## triclinic Cu4ZnCdSi2S4Se4 [P1]
DFT-HSE06 results
remark: doubtful: it includes the strain energy of another functional's geometry
energy of mixing from Cu2ZnSiS2Se2 and Cu2CdSiS2Se2 in the C2 structure: 4.686 meV/atom